DFT results

Compound, System, Method, Remark, Result
shorted capacitor of tetragonal (P4mm) BaTiO3 (001) between Ru(0001) electrodes, "11 cation planes thick, ending in BaO, hcp Ru strained to fit the film, single domain, at the interface that the polarization points away from", r²SCAN+rVV10, not checked against measurements; an interface reacted, interface distance d from the film's terminal cations to the electrode's first atomic layer 3.16 Å; Δz_buckling (first electrode layer) 0.37 Å; area-normalized Bader charge of the adjacent half-electrode 0.51 e/nm²; Bader atomic charge averaged over the film's outermost O atoms -1.18 e; maximum O–cation rumpling at the film's termination (positive for O outward) 1.79 Å
wurtzite AlN, "point defect Os_Al, net spin 2 μB at charge -1 and 3 μB at charge -2", HISS, such values missed their lab check, "E_em for electron capture at q = -1 (vertical, if radiative) 0.14 eV; E_abs for hole photoemission to the valence band from q = -1 (vertical) 6.48 eV"
O vacancy in the near-interface region of amorphous Al2O3 on a single MoS2 layer, "6.2 Å into the amorphous Al2O3 from interface 1, total charge 0, reaction: the O vacancy + H2 → 2 H on its cations", r²SCAN+rVV10, one path at one site in one model; may include a change elsewhere in the stack; the H2 is bound to the site; not checked against measurements, energy of reaction (final minus initial state) -2.80 eV
cyclic CCH(O)CHCHCH adsorbed on the Cu(111) surface, -, rev-vdW-DF2, -, "d(O_ads–Cu_surf), shortest 1.99 Å; d(C_ads–Cu_surf), shortest 1.95 Å; r(O–C) within the adsorbate 1.42 Å; longest C-C bond length in the adsorbate 1.54 Å"